{"compound": "gas-phase dissociative ionization e⁻ + Ru(CO)4(thf) → Ru(CO)3(thf)⁺ + CO + 2 e⁻", "system": "thf: tetrahydrofuran", "method": "ωB97M-V//ωB97X-D3(BJ)", "remark": "not checked against measurements; far from the other functionals", "0 K thermochemical threshold energy [eV]": 7.37}
{"compound": "RuCl2(CO) adsorbed on the Al-terminated RuAl(100) surface", "method": "optB88-vdW//rev-vdW-DF2", "remark": "the same calculation in rev-vdW-DF2 missed its lab check", "formation energy w.r.t. Ru(s) + CH4(g) + H2O(g) + HCl(g) + H2(g) [eV]": -1.94}
{"compound": "amorphous In-Ga-Zn-O (In:Ga:Zn = 2:1:1)", "system": "O atom (bonded to 2 In and 1 Ga; 2.49 Å from the defect) at interstitial H (charge -1; as H on metal; nearest metals Zn at 1.7 Å, Zn at 1.8 Å, In at 2.1 Å, In at 3.1 Å and In at 3.3 Å)", "method": "LAK on r2SCAN geometries", "remark": "such values missed their lab check; a learned potential made the glass; usually not the lowest form at this charge", "¹⁷O quadrupolar coupling constant C_Q [MHz]": 4.28}
{"compound": "β-silicon nitride", "space_group": "P6_3/m, No. 176", "system": "interstitial silicon, net spin 1 μB at charge +1 and 0 μB at charge 0", "method": "HISS", "remark": "the spin is unsure; such barriers missed their lab check, and real ones can be far lower", "activation barrier for capture of an electron at charge +1, Marcus model [eV]": 0.53, "nonradiative hole capture barrier in the Marcus approximation, charge state 0 before capture [eV]": 2.44}
{"compound": "m-zirconium dioxide", "system": "yttrium incorporated on the zirconium sublattice, in its lowest form at each charge", "method": "r²SCAN", "remark": "not checked against measurements", "Ω_rel for q = -1 with E_F at the valence-band maximum [Å³]": 7.1, "relaxation volume in charge state -1 with the Fermi level at the conduction band minimum [Å³]": 7.0, "dE_f/dε_∥ ((001) biaxial strain, tension positive, charge state -1, E_F = E_VBM) [meV/%]": -140, "formation energy change per unit tensile strain under [100] uniaxial stress, q = -1, E_F at the valence band maximum [meV/%]": -71}
{"compound": "wurtzite aluminum nitride", "space_group": "P6_3mc, No. 186", "system": "bismuth incorporated on the aluminum sublattice, neutral", "method": "GGA-PBEsol", "minimum principal value of the onsite force-constant tensor Φ_ii of the bismuth atom [eV/Å²]": 17.9, "middle eigenvalue of the on-site force-constant matrix of Bi [eV/Å²]": 19.4, "largest eigenvalue of the on-site force-constant matrix of Bi [eV/Å²]": 19.4}
{"compound": "the gas-phase ion-pair formation e⁻ + allyl → C2H3⁺ + CH2⁻ + e⁻", "system": "parent molecule: allyl radical", "method": "CCSD(T)//ωB97X-D3(BJ)", "remark": "not checked against measurements", "0 K thermochemical threshold energy [eV]": 13.24}
{"compound": "Pt(CH3)3* → Pt(CH3)2* + CH3* reaction on silicon-terminated PtSi(011) (axes b < a < c)", "method": "optB88-vdW//rev-vdW-DF2", "remark": "the same calculation in rev-vdW-DF2 missed its lab check; no saddle was found on the path", "top of the proposed energy profile, referenced to the adsorbed reactant [eV]": 0.00}